Computed values

crystal, symmetry, functional, elastic stiffness coefficient c44 [GPa], Poisson's ratio (Hill), polycrystalline longitudinal sound velocity [km/s], isotropic aggregate V_S [km/s], Debye temperature from elastic constants [K]
YInSe2, R3m, GGA-PBEsol, 20.07, 0.282, 3.559, 1.962, 216.1
SrMnTeO6, P312, PET-OMat-S (machine-learned potential), 34.42, 0.297, 5.651, 3.034, 418.5